Q: What does r²SCAN ΔSCF give for an In atom (with a share of the trapped electrons; neighbours O at 2.10, 2.25, 2.26 and 2.30 Å; nearest metal In at 2.74 Å; 1.98 Å from the defect) at an O vacancy with one H 3.9 Å away (charge -1; as H on metal; the missing O was bonded to 2 In and 1 Ga; the metals nearest to the vacant site are In at 1.6 Å, In at 2.0 Å, In at 2.9 Å, In at 3.5 Å and Ga at 3.5 Å) in low-density amorphous InGaZnO<sub>4</sub> (5.24 g/cm³) (remark: not checked against measurements; a learned potential made the glass; metals trap two of the electrons, and in HSE06 such forms are almost never as stable as charge +1; without the cell's charged background, about 0.2 eV higher per unit of positive charge)?
A: The XPS chemical shift ΔE<sub>b</sub> of the In 3d level relative to its mean in the defect-free film is -0.09 eV.

Task: estimate the RPBE result for ZnO (zinc oxide) in P6<sub>3</sub>mc, No. 186 (wurtzite structure, under a constant hydrostatic tension of 2 GPa, in tension along [0001], other stresses relaxed, stress and strain counted from the hydrostatic state) (remark: not checked against measurements).
Answer: theoretical tensile strength, taken at the first true-stress peak 14.6 GPa and engineering strain corresponding to the ideal tensile strength 11.2 %

Task: estimate the HSE06 result for a pair made of yttrium incorporated on the hafnium sublattice and a hydrogen interstitial (Y<sub>Hf</sub>–H<sub>i</sub>) in o-hafnium oxide in Pca2<sub>1</sub>, No. 29 (charge +1, spin 1/2, about C1 symmetry, nucleus: Hf with 7 O at 2.05 to 2.22 Å, 2.15 Å from the atom with the most spin) (remark: the electron may be partly the host's own).
Answer: Voronoi spin population of the atom -0.019 electrons, PAW-sphere s spin population of the atom -0.001 electrons, l = 1 component of the spin population in the atom's PAW sphere -0.001 electrons and atomic d spin population ρ<sub>d</sub> (PAW sphere) -0.019 electrons

Task: estimate the rev-vdW-DF2//r²SCAN+rVV10 result for a reconstructed hydroxylated tetragonal SrTiO<sub>3</sub>(001), SrO-terminated, with OH bridging two Sr and lattice OH, after replacing 0.8 OH per nm² by Br (1.21 nm² cell).
Answer: vacuum level offset between the modified and unmodified surfaces (modified minus unmodified), referenced to the bulk-like region of the slab 0.81 eV

Task: estimate the RPBE//rev-vdW-DF2 result for cyclo[C(CH3)(NCH3)N(CH3)SiH] adsorbed on Ni(111) (remark: the same calculation in rev-vdW-DF2 missed its lab check; some starts fell apart, so it may be short-lived).
Answer: reaction energy of formation from gaseous CH<sub>4</sub>, NH<sub>3</sub>, SiH<sub>4</sub> and H<sub>2</sub> 5.63 eV

Q: What does HSE06 give for a pair made of gallium incorporated on the silicon sublattice and an oxygen interstitial (Ga<sub>Si</sub>–O<sub>i</sub>) in 4H-silicon carbide (4H polytype, charge 0, spin 1/2, on the quasi-cubic site of Si, about Cs symmetry, nucleus: C with 1 O at 1.35 Å and 2 Si at 1.81 Å, with the most spin)?
A: The ¹³C Fermi contact term a is 79.8 MHz, the dipolar ¹³C hyperfine coupling constant T (A∥ = a<sub>iso</sub> + 2T) is 66.6 MHz, the Voronoi spin population of the atom is 0.662 electrons, the PAW-sphere s spin population of the atom is 0.023 electrons and the l = 1 component of the spin population in the atom's PAW sphere is 0.354 electrons.

Task: estimate the HSE06 on r²SCAN geometries result for α-Ga<sub>2</sub>O<sub>3</sub> (R-3c) doped with Ge on 3.12% of the Ga sites (1.3×10²¹ cm⁻³) (periodic array of neutral dopants, at the undoped r2SCAN lattice, no spin-orbit coupling) (remark: this method missed its lab check).
Answer: E<sub>F</sub> − E<sub>V</sub> 5.717 eV, optical (conductivity) effective mass of electrons 0.412 m_e and ħω_p 2.08 eV

Task: estimate the r2SCAN result for an O atom (bonded to 1 In and 2 Ga; 2.78 Å from the defect) at interstitial H (charge +1; as a hydroxyl; nearest metals Ga at 2.4 Å, Ga at 2.5 Å, Ga at 2.6 Å, In at 2.8 Å and Zn at 2.8 Å) in amorphous oxide with a metal composition of In:Ga:Zn = 2:3:1 (remark: such values missed their lab check; a learned potential made the glass).
Answer: C_Q(¹⁷O) 4.65 MHz and electric field gradient asymmetry parameter 0.57

Task: estimate the r²SCAN+rVV10 with PBEsol's Born charges and ε∞ result for rock-salt MgO with 2 Al for Mg and 2 N for O in 16 formula units (lowest arrangement found, stress-free, space group Fmmm, pseudocubic axes a ≤ b ≤ c, single domain at 0 K and fixed strain) (remark: not checked against measurements; r2SCAN+rVV10 misses the rise in permittivity seen in real (Be,Mg)O films).
Answer: effective dielectric constant along the c axis over a ±1 MV/cm field range 12.2, induced polarisation along the c axis at 1 MV/cm 0.99 μC cm⁻² and dielectric energy density at an applied field of 1 MV/cm in the c direction 0.49 J/cm³

Q: What does r²SCAN+rVV10 give for HfS<sub>2</sub> (hafnium disulfide) in P-3m1, No. 164 (1T polytype, in tension along [2-1-10], other stresses relaxed) (remark: past the first instability in r2SCAN+rVV10)?
A: The [01-10] lateral strain at a longitudinal tensile strain of 15% is -3.3 %, the [01-10] lateral strain at a longitudinal tensile strain of 17.5% is -4.0 %, the [01-10] lateral strain at a longitudinal tensile strain of 20% is -4.6 %, the [01-10] lateral strain at a longitudinal tensile strain of 22.5% is -5.3 %, the [01-10] lateral strain at a longitudinal tensile strain of 23.8% is -5.5 % and the [01-10] lateral strain at a longitudinal tensile strain of 25% is -5.8 %.

Task: estimate the r²SCAN+rVV10 result for polar orthorhombic (Pca21) ZrO<sub>2</sub> with Al on 6.25% of the cation sites and H on 3.12% of the anion sites (stress-free, one quasi-random Zr30Al2O62H2 cell, uniform polarization reversal through the tetragonal structure).
Answer: volume per cation at the transition state 33.72 Å^3 and calculated energy gap (at the transition state) 4.29 eV

Task: estimate the harmonic transition-state theory on rev-vdW-DF2 result for the reaction Zr(C2H5)CpCl2* + H* → ZrCpCl2* + C2H6* on Al-terminated D023-ZrAl3(110) (remark: this method missed its lab check on barriers; a bond is so stretched that an adsorbate may be little more than its pieces; the barrier may be far too high, as the path may not begin at the reactant's lowest pose; the path may not begin at the reactant's pose).
Answer: lg(k<sub>f</sub>/s⁻¹) at 200 °C, site-normalised, unit coverages 5.2, lg(k<sub>f</sub>/s⁻¹) at 300 °C, site-normalised, unit coverages 6.5 and lg(k<sub>f</sub>/s⁻¹) at 400 °C, site-normalised, unit coverages 7.5

Q: What does r²SCAN molecular dynamics give for a recoiling Sb atom in GaSb in F-43m (bonded to 4 Ga, 144-atom cell at 0 K, kicked along [0.32 -0.48 1], 26° from pointing at a bonded neighbour, on a line that passes 1.2 Å from the Ga atom 2.4 Å ahead, one trajectory after a recoil of 11.9 eV)?
A: The instantaneous KE of the primary recoil (t = 861.16 fs) is 0.15 eV and the instantaneous KE of the primary recoil (t = 1288.66 fs) is 0.15 eV.

Q: What does PBEsol give for bismuth at the Σ13 (320)[001] symmetric tilt boundary of face-centered cubic Cu (one solute atom per 0.69 nm²) (remark: the same calculation in r2SCAN missed its lab check)?
A: The lowest segregation energy, referenced to a substitutional site in bulk Cu (negative values favour segregation) is -1.47 eV.

Task: estimate the HSE06 (partly with r²SCAN force constants) + T-matrix and Boltzmann transport result for magnesium incorporated on the tin sublattice (Mg<sub>Sn</sub>) in rutile tin dioxide in P4<sub>2</sub>/mnm, No. 136 (charge -1, 1 unpaired electron, no free-carrier scattering, 1e20 defects/cm³, averaged over directions) (remark: the same calculation in r2SCAN missed its lab check on dopants that give free carriers; leaves out scattering by the defect's spin or reorientation; the change in the bonds probably reaches beyond the atoms calculated).
Answer: lattice thermal conductivity κ<sub>L</sub> at room temperature in the mass-only approximation for defect scattering 41.2 W/m-K

Q: What does optB88-vdW//rev-vdW-DF2 give for CH<sub>3</sub>CH(CH<sub>3</sub>)OH on Br-precovered Mo(110) (5.3 Br/nm²) (1.12 nm² cell) (remark: the same calculation in rev-vdW-DF2 missed its lab check on clean surfaces; the layer rearranges into a higher form than its reference, and a lower one may exist)?
A: The surface binding energy of the adsorbate, E<sub>b</sub> (negative if bound) is -0.89 eV and the weakening of adsorption relative to the clean surface (positive if weaker) is 0.19 eV.

Task: estimate the r2SCAN result for a Ga atom (bonded to 4 O at 1.84 to 1.91 Å) in a-Ga-Zn-O (cation ratio Ga:Zn = 1:2) (defect-free, quenched sample 6) (remark: such values missed their lab check; a learned potential made the glass).
Answer: ⁷¹Ga QCC (C_Q) 14.6 MHz and electric field gradient asymmetry parameter 0.48

Task: estimate the PBEsol on rescaled r²SCAN geometries result for a chlorine interstitial (Cl<sub>i</sub>) in TaSi<sub>2</sub> (tantalum disilicide) in P6<sub>2</sub>22, No. 180 (another low site, Cl next to 5 Si and 2 Ta, host Si displaced off the lattice sites, 0.87 Å from the nearest ideal Si site) (remark: not checked against measurements).
Answer: relative energy above the r2SCAN lowest-energy site, where Cl has 6 Si and 2 Ta nearest neighbors and host Si atoms are relaxed off their lattice sites, no ZPE 0.01 eV

Q: What does HSE06 on r²SCAN geometries give for an O atom (neighbours Ga at 1.77 Å (which has 4 O), Ga at 1.78 Å (4 O); 2.34 Å from the defect) at interstitial H (charge -1; as H on metal; nearest metals In at 1.7 Å, Ga at 2.3 Å, Ga at 2.7 Å, Ga at 2.9 Å and Ga at 3.0 Å) in a-In-Ga-O (cation ratio In:Ga = 1:5) (remark: such values missed their lab check; a learned potential made the glass; usually not the lowest form at this charge; includes a lasting rearrangement of the glass; the sign means little, as η is near 1)?
A: The C_Q(¹⁷O) is 4.95 MHz and the electric field gradient asymmetry parameter is 0.96.

Task: estimate the r2SCAN result for one impact of a neutral 5 eV Cl atom on clean β-Si<sub>3</sub>N<sub>4</sub> (0001) surface after reconstruction (incident along the normal, aimed at a point 0.1 Å from the highest Si atom, on a line that passes 0.10 Å from Si 0.6 Å below the top and 1.66 Å from N at the top, slab at 0 K) (remark: not checked against measurements; one trajectory, not a mean).
Answer: lasting energy change of the relaxed slab holding the Cl and whatever left it, at rest, relative to the untouched slab and the free projectile -1.34 eV

Task: estimate the r²SCAN on HSE06 geometries result for a pair made of selenium incorporated on the arsenic sublattice and a gallium vacancy defect (Se<sub>As</sub>–Vac<sub>Ga</sub>) in zinc blende gallium arsenide in F-43m, No. 216 (charge -1, spin 1/2, about Cs symmetry, nucleus: Ga with 4 As at 2.43 to 2.48 Å, 2.43 Å from the atom with the most spin, mean of 2 alike) (remark: probably depends on the cell's size).
Answer: Voronoi spin population of the atom 0.007 electrons

Q: What does HSE06 at r²SCAN's lattice give for a pair made of zinc incorporated on the gallium sublattice and a beryllium interstitial (Zn<sub>Ga</sub>–Be<sub>i</sub>) in wurtzite gallium nitride (charge +1, Cs symmetry)?
A: The mean separation of the defect's beryllium atom from 2 neighbouring nitrogen atoms is 1.656 Å.

Task: estimate the optB88-vdW//rev-vdW-DF2 result for the reaction Ni(iPr-dad)2* → Ni(CH3CH(CH3)NCHCHNC(CH3)CH3)(iPr-dad)* + H* on Ni/Si-terminated NiSi(111) precovered with 2.6 H per nm² (1.54 nm² cell, iPr-dad: 1,4-diisopropyl-1,4-diazabutadiene) (remark: the same calculation in rev-vdW-DF2 missed its lab check on clean surfaces' barriers).
Answer: barrier height from the adsorbed reactant to the transition state 0.49 eV

Q: What does r²SCAN+rVV10 give for a bilayer of PtSSe (S-Pt-Se from the bottom) in AbC BcA stacking (sites lettered from the bottom, anions in capitals) (remark: not checked against measurements)?
A: The energy difference ΔE from the AbC AbC configuration is 20.14 meV per unit cell, the electrostatic potential offset between vacuum plateaus (top minus bottom) is 1287.6 mV and the bottom-to-top interlayer electron transfer Δn is 5.29 ×10¹² cm⁻².